1. amorphous indium gallium zinc oxide with an atomic ratio of In:Ga:Zn = 1:4:1, O atom (neighbours Ga at 1.85 Å (which has 5 O), Ga at 1.85 Å (5 O), In at 2.07 Å (5 O); 3.45 Å from the defect) at interstitial H (charge -1; as H on metal; nearest metals In at 1.8 Å, Ga at 2.2 Å, Ga at 2.5 Å, Ga at 2.7 Å and In at 2.8 Å): DFT-r2SCAN (remark: not checked against measurements; a learned potential made the glass; usually not the lowest form at this charge; includes a lasting rearrangement of the glass; without the cell's charged background, about 0.2 eV higher per unit of positive charge; with the core hole its sign may differ) O 1s binding energy shift in the initial-state approximation, relative to the O mean in the pristine film -0.28 eV, initial-state contribution to the O 1s binding energy shift, referenced to the same atom with no defect present -0.52 eV
2. amorphous gallium zinc oxide with an atomic Ga:Zn ratio of 1:1, O atom (bonded to 1 Ga and 3 Zn; 3.50 Å from the defect) at an O vacancy holding one H (charge +1; as H on metal; the missing O was bonded to 1 Ga and 2 Zn; nearest metals Zn at 2.0 Å, Ga at 2.1 Å, Zn at 2.3 Å, Ga at 2.9 Å and Ga at 3.2 Å): DFT-r2SCAN (remark: not checked against measurements; a learned potential made the glass; without the cell's charged background, about 0.2 eV higher per unit of positive charge; with the core hole its sign may differ) O 1s binding energy shift in the initial-state approximation, relative to the O mean in the pristine film -0.10 eV, initial-state contribution to the O 1s binding energy shift, referenced to the same atom with no defect present 0.23 eV
3. amorphous In-Ga-Zn oxide (In:Ga:Zn = 2:3:1), O atom (bonded to 1 In, 1 Ga and 1 Zn; 2.13 Å from the defect) at an O vacancy holding two H (charge +2; as one H on metal and a hydroxyl; the missing O was bonded to 2 In and 1 Ga; nearest metals Ga at 1.8 Å, In at 2.1 Å, In at 2.5 Å, Ga at 2.9 Å and Zn at 3.1 Å): DFT-r2SCAN (remark: not checked against measurements; a learned potential made the glass; without the cell's charged background, about 0.2 eV higher per unit of positive charge; with the core hole its sign may differ) O 1s binding energy shift in the initial-state approximation, relative to the O mean in the pristine film 0.09 eV, initial-state contribution to the O 1s binding energy shift, referenced to the same atom with no defect present 0.15 eV
4. Ga$_{2}$O$_{3}$ in the amorphous phase, O atom (neighbours Ga at 1.81 Å (which has 4 O), Ga at 1.84 Å (4 O), Ga at 1.95 Å (4 O)), quenched sample no. 7, free of defects: DFT-r2SCAN (remark: not checked against measurements; a learned potential made the glass) O 1s binding energy shift in the initial-state approximation, relative to the O mean in the pristine film 0.56 eV
5. amorphous indium zinc oxide with an atomic In:Zn ratio of 5:1, O atom (bonded to 3 In; 3.70 Å from the defect) at interstitial H (charge +1; as a hydroxyl; nearest metals Zn at 2.4 Å, In at 2.7 Å, In at 2.8 Å, In at 3.0 Å and In at 3.5 Å): DFT-r2SCAN (remark: not checked against measurements; a learned potential made the glass; without the cell's charged background, about 0.2 eV higher per unit of positive charge; with the core hole its sign may differ) O 1s binding energy shift in the initial-state approximation, relative to the O mean in the pristine film -0.40 eV, initial-state contribution to the O 1s binding energy shift, referenced to the same atom with no defect present 0.13 eV
6. amorphous indium zinc oxide with an atomic In:Zn ratio of 1:3, O atom (bonded to 1 In and 3 Zn; 3.41 Å from the defect) at interstitial H (charge -1; as a hydroxyl; nearest metals Zn at 2.5 Å, Zn at 2.6 Å, Zn at 2.7 Å, Zn at 2.7 Å and Zn at 2.8 Å): DFT-r2SCAN (remark: not checked against measurements; a learned potential made the glass; it may ionize in a larger cell; metals trap two of the electrons, and in HSE06 such forms are almost never as stable as charge +1; includes a lasting rearrangement of the glass; without the cell's charged background, about 0.2 eV higher per unit of positive charge; with the core hole its sign may differ) O 1s binding energy shift in the initial-state approximation, relative to the O mean in the pristine film 0.17 eV, initial-state contribution to the O 1s binding energy shift, referenced to the same atom with no defect present 0.10 eV
7. amorphous indium gallium zinc oxide with an atomic ratio of In:Ga:Zn = 1:1:4, O atom (bonded to 1 In and 3 Zn; 3.95 Å from the defect) at interstitial H (charge +1; as a hydroxyl; nearest metals Zn at 2.3 Å, Ga at 2.6 Å, Ga at 2.7 Å, In at 2.9 Å and Zn at 2.9 Å): DFT-r2SCAN (remark: not checked against measurements; a learned potential made the glass; without the cell's charged background, about 0.2 eV higher per unit of positive charge; with the core hole its sign may differ) O 1s binding energy shift in the initial-state approximation, relative to the O mean in the pristine film 0.25 eV, initial-state contribution to the O 1s binding energy shift, referenced to the same atom with no defect present -0.03 eV
8. amorphous indium gallium zinc oxide with an atomic ratio of In:Ga:Zn = 2:1:1, O atom (bonded to 1 In, 1 Ga and 1 Zn; 3.35 Å from the defect) at interstitial H (charge +1; as a hydroxyl; nearest metals Ga at 2.4 Å, Ga at 2.6 Å, Ga at 2.8 Å, In at 3.1 Å and Zn at 3.1 Å): DFT-r2SCAN (remark: not checked against measurements; a learned potential made the glass; without the cell's charged background, about 0.2 eV higher per unit of positive charge; with the core hole its sign may differ) O 1s binding energy shift in the initial-state approximation, relative to the O mean in the pristine film -0.15 eV, initial-state contribution to the O 1s binding energy shift, referenced to the same atom with no defect present 0.17 eV
9. amorphous indium gallium oxide with an atomic In:Ga ratio of 1:2, O atom (bonded to 3 Ga; 3.49 Å from the defect) at an O vacancy holding one H (charge +1; as H on metal; the missing O was bonded to 2 In and 2 Ga; nearest metals Ga at 1.9 Å, In at 2.1 Å, In at 2.3 Å, Ga at 2.5 Å and Ga at 3.7 Å): DFT-r2SCAN (remark: not checked against measurements; a learned potential made the glass; the structure isn't a minimum in HSE06; without the cell's charged background, about 0.2 eV higher per unit of positive charge; with the core hole its sign may differ) O 1s binding energy shift in the initial-state approximation, relative to the O mean in the pristine film 0.20 eV, initial-state contribution to the O 1s binding energy shift, referenced to the same atom with no defect present 0.19 eV
10. amorphous indium gallium oxide with an atomic In:Ga ratio of 3:1, O atom (bonded to 3 In; 1.54 Å from the defect) at interstitial H (charge -1; as a hydroxyl; nearest metals Ga at 2.3 Å, In at 2.7 Å, In at 2.8 Å, In at 2.9 Å and In at 3.1 Å): DFT-r2SCAN (remark: not checked against measurements; a learned potential made the glass; metals trap two of the electrons, and in HSE06 such forms are almost never as stable as charge +1; includes a lasting rearrangement of the glass; without the cell's charged background, about 0.2 eV higher per unit of positive charge; with the core hole its sign may differ) O 1s binding energy shift in the initial-state approximation, relative to the O mean in the pristine film -0.06 eV, initial-state contribution to the O 1s binding energy shift, referenced to the same atom with no defect present 0.12 eV
11. amorphous indium gallium zinc oxide with an atomic ratio of In:Ga:Zn = 10:1:1, O atom (of a hydroxyl; neighbours In at 2.20 Å (which has 4 O), Zn at 2.30 Å (5 O), In at 2.37 Å (6 O); H at 0.976 Å; 0.98 Å from the defect) at interstitial H (charge -1; as a hydroxyl; nearest metals Ga at 2.7 Å, Zn at 2.7 Å, In at 2.8 Å, In at 3.0 Å and In at 3.2 Å): DFT-r2SCAN (remark: not checked against measurements; a learned potential made the glass; it may ionize in a larger cell; metals trap two of the electrons, and in HSE06 such forms are almost never as stable as charge +1; includes a lasting rearrangement of the glass; without the cell's charged background, about 0.2 eV higher per unit of positive charge; with the core hole its sign may differ) O 1s binding energy shift in the initial-state approximation, relative to the O mean in the pristine film 0.37 eV, initial-state contribution to the O 1s binding energy shift, referenced to the same atom with no defect present 0.57 eV
12. amorphous gallium zinc oxide with an atomic Ga:Zn ratio of 1:5, O atom (neighbours Zn at 1.97 Å (which has 4 O), Zn at 1.97 Å (5 O), Zn at 1.98 Å (4 O), Zn at 2.05 Å (5 O); 2.53 Å from the defect) at interstitial H (charge -1; as H on metal; nearest metals Zn at 1.6 Å, Zn at 1.7 Å, Zn at 2.7 Å, Zn at 2.9 Å and Zn at 3.0 Å): DFT-r2SCAN (remark: not checked against measurements; a learned potential made the glass; usually not the lowest form at this charge; includes a lasting rearrangement of the glass; without the cell's charged background, about 0.2 eV higher per unit of positive charge; with the core hole its sign may differ) O 1s binding energy shift in the initial-state approximation, relative to the O mean in the pristine film -0.84 eV, initial-state contribution to the O 1s binding energy shift, referenced to the same atom with no defect present -0.71 eV
13. amorphous indium gallium oxide with an atomic In:Ga ratio of 2:1, O atom (bonded to 2 In and 1 Ga; 3.83 Å from the defect) at interstitial H (charge +1; as a hydroxyl; nearest metals Ga at 2.5 Å, In at 2.7 Å, In at 2.8 Å, Ga at 3.1 Å and In at 3.1 Å): DFT-r2SCAN (remark: not checked against measurements; a learned potential made the glass; includes a lasting rearrangement of the glass; without the cell's charged background, about 0.2 eV higher per unit of positive charge; with the core hole its sign may differ) O 1s binding energy shift in the initial-state approximation, relative to the O mean in the pristine film 0.18 eV, initial-state contribution to the O 1s binding energy shift, referenced to the same atom with no defect present 0.04 eV
14. amorphous In-Ga-Zn oxide (In:Ga:Zn = 2:1:2), O atom (bonded to 1 In, 1 Ga and 1 Zn; 3.01 Å from the defect) at interstitial H (charge -1; as a hydroxyl; nearest metals Ga at 2.3 Å, Ga at 2.5 Å, Ga at 2.6 Å, Zn at 2.6 Å and In at 2.6 Å): DFT-r2SCAN (remark: not checked against measurements; a learned potential made the glass; metals trap two of the electrons, and in HSE06 such forms are almost never as stable as charge +1; includes a lasting rearrangement of the glass; without the cell's charged background, about 0.2 eV higher per unit of positive charge; with the core hole its sign may differ) O 1s binding energy shift in the initial-state approximation, relative to the O mean in the pristine film -0.49 eV, initial-state contribution to the O 1s binding energy shift, referenced to the same atom with no defect present -0.22 eV
15. amorphous indium gallium zinc oxide with an atomic ratio of In:Ga:Zn = 2:1:3, O atom (bonded to 3 In and 1 Zn; 2.91 Å from the defect) at an O vacancy holding one H (charge +1; as H on metal; the missing O was bonded to 2 In and 2 Zn; nearest metals Zn at 1.8 Å, In at 2.0 Å, In at 2.5 Å, Zn at 2.7 Å and In at 3.5 Å): DFT-r2SCAN (remark: not checked against measurements; a learned potential made the glass; without the cell's charged background, about 0.2 eV higher per unit of positive charge; with the core hole its sign may differ) O 1s binding energy shift in the initial-state approximation, relative to the O mean in the pristine film -0.28 eV, initial-state contribution to the O 1s binding energy shift, referenced to the same atom with no defect present 0.09 eV
16. amorphous indium zinc oxide with an atomic In:Zn ratio of 2:1, O atom (bonded to 3 In; to 3 In and 1 Zn without the defect; 2.55 Å from the defect) at an O vacancy (charge 0; the missing O was bonded to 4 In; nearest metals In at 2.0 Å, In at 2.0 Å, In at 2.5 Å, In at 2.6 Å and In at 3.3 Å): DFT-r2SCAN (remark: not checked against measurements; a learned potential made the glass; it may ionize in a larger cell; includes a lasting rearrangement of the glass; with the core hole its sign may differ) O 1s binding energy shift in the initial-state approximation, relative to the O mean in the pristine film -0.35 eV, initial-state contribution to the O 1s binding energy shift, referenced to the same atom with no defect present 0.27 eV
17. amorphous indium gallium zinc oxide with an atomic ratio of In:Ga:Zn = 3:1:2, O atom (bonded to 2 In and 1 Zn; 3.19 Å from the defect) at an O vacancy holding one H (charge -1; as H on metal; the missing O was bonded to 1 In and 3 Zn; nearest metals Zn at 1.7 Å, Zn at 1.9 Å, In at 2.0 Å, Zn at 2.1 Å and Zn at 3.3 Å): DFT-r2SCAN (remark: not checked against measurements; a learned potential made the glass; it may ionize in a larger cell; metals trap two of the electrons, and in HSE06 such forms are almost never as stable as charge +1; without the cell's charged background, about 0.2 eV higher per unit of positive charge; with the core hole its sign may differ) O 1s binding energy shift in the initial-state approximation, relative to the O mean in the pristine film 0.06 eV, initial-state contribution to the O 1s binding energy shift, referenced to the same atom with no defect present 0.03 eV
18. amorphous gallium zinc oxide with an atomic Ga:Zn ratio of 1:2, O atom (bonded to 2 Ga and 1 Zn; 3.81 Å from the defect) at interstitial H (charge -1; as a hydroxyl; nearest metals Zn at 2.5 Å, Ga at 2.5 Å, Zn at 2.6 Å, Ga at 2.7 Å and Zn at 2.8 Å): DFT-r2SCAN (remark: not checked against measurements; a learned potential made the glass; it may ionize in a larger cell; metals trap two of the electrons, and in HSE06 such forms are almost never as stable as charge +1; without the cell's charged background, about 0.2 eV higher per unit of positive charge; with the core hole its sign may differ) O 1s binding energy shift in the initial-state approximation, relative to the O mean in the pristine film 0.12 eV, initial-state contribution to the O 1s binding energy shift, referenced to the same atom with no defect present -0.18 eV
19. amorphous indium zinc oxide with an atomic In:Zn ratio of 1:2, O atom (bonded to 4 Zn; 3.60 Å from the defect) at interstitial H (charge +1; as a hydroxyl; nearest metals Zn at 2.4 Å, Zn at 2.4 Å, Zn at 2.5 Å, Zn at 2.6 Å and In at 2.8 Å): DFT-r2SCAN (remark: not checked against measurements; a learned potential made the glass; without the cell's charged background, about 0.2 eV higher per unit of positive charge; with the core hole its sign may differ) O 1s binding energy shift in the initial-state approximation, relative to the O mean in the pristine film 0.60 eV, initial-state contribution to the O 1s binding energy shift, referenced to the same atom with no defect present 0.01 eV
20. amorphous indium zinc oxide with an atomic In:Zn ratio of 1:1, O atom (bonded to 3 In and 1 Zn; to 3 In without the defect; 3.61 Å from the defect) at interstitial H (charge -1; as a hydroxyl; nearest metals Zn at 2.6 Å, Zn at 2.6 Å, In at 2.7 Å, In at 2.7 Å and Zn at 3.0 Å): DFT-r2SCAN (remark: not checked against measurements; a learned potential made the glass; it may ionize in a larger cell; metals trap two of the electrons, and in HSE06 such forms are almost never as stable as charge +1; includes a lasting rearrangement of the glass; without the cell's charged background, about 0.2 eV higher per unit of positive charge; with the core hole its sign may differ) O 1s binding energy shift in the initial-state approximation, relative to the O mean in the pristine film -0.02 eV, initial-state contribution to the O 1s binding energy shift, referenced to the same atom with no defect present 0.11 eV
21. amorphous gallium zinc oxide with an atomic Ga:Zn ratio of 2:1, O atom (bonded to 2 Ga and 1 Zn; 3.07 Å from the defect) at interstitial H (charge +1; as a hydroxyl; nearest metals Ga at 2.5 Å, Ga at 2.6 Å, Ga at 2.7 Å, Zn at 2.9 Å and Ga at 2.9 Å): DFT-r2SCAN (remark: not checked against measurements; a learned potential made the glass; includes a lasting rearrangement of the glass; without the cell's charged background, about 0.2 eV higher per unit of positive charge; with the core hole its sign may differ) O 1s binding energy shift in the initial-state approximation, relative to the O mean in the pristine film -0.24 eV, initial-state contribution to the O 1s binding energy shift, referenced to the same atom with no defect present -0.17 eV
22. amorphous indium gallium zinc oxide with an atomic ratio of In:Ga:Zn = 1:2:1, O atom (bonded to 2 Ga and 1 Zn; to 2 Ga and 2 Zn without the defect; 2.67 Å from the defect) at an O vacancy holding two H (charge 0; as two H on metals; the missing O was bonded to 2 Ga and 1 Zn; nearest metals Ga at 1.7 Å, Zn at 2.6 Å, Ga at 2.6 Å, Ga at 3.1 Å and Ga at 3.1 Å): DFT-r2SCAN (remark: not checked against measurements; a learned potential made the glass; includes a lasting rearrangement of the glass; with the core hole its sign may differ) O 1s binding energy shift in the initial-state approximation, relative to the O mean in the pristine film -0.35 eV, initial-state contribution to the O 1s binding energy shift, referenced to the same atom with no defect present -0.51 eV
23. amorphous indium gallium oxide with an atomic In:Ga ratio of 1:5, O atom (bonded to 1 In and 2 Ga; to 3 Ga without the defect; 3.14 Å from the defect) at an O vacancy holding one H (charge +1; as H on metal; the missing O was bonded to 1 In and 2 Ga; nearest metals Ga at 1.8 Å, In at 2.3 Å, Ga at 3.0 Å, Ga at 3.6 Å and Ga at 3.7 Å): DFT-r2SCAN (remark: not checked against measurements; a learned potential made the glass; includes a lasting rearrangement of the glass; without the cell's charged background, about 0.2 eV higher per unit of positive charge; with the core hole its sign may differ) O 1s binding energy shift in the initial-state approximation, relative to the O mean in the pristine film -0.48 eV, initial-state contribution to the O 1s binding energy shift, referenced to the same atom with no defect present -0.69 eV
24. amorphous gallium zinc oxide with an atomic Ga:Zn ratio of 5:1, O atom (bonded to 2 Ga and 1 Zn; 3.14 Å from the defect) at an O vacancy (charge +2; the missing O was bonded to 3 Ga; nearest metals Ga at 1.5 Å, Ga at 2.0 Å, Ga at 2.8 Å, Ga at 3.0 Å and Ga at 3.4 Å): DFT-r2SCAN (remark: not checked against measurements; a learned potential made the glass; without the cell's charged background, about 0.2 eV higher per unit of positive charge; with the core hole its sign may differ) O 1s binding energy shift in the initial-state approximation, relative to the O mean in the pristine film -0.69 eV, initial-state contribution to the O 1s binding energy shift, referenced to the same atom with no defect present -0.45 eV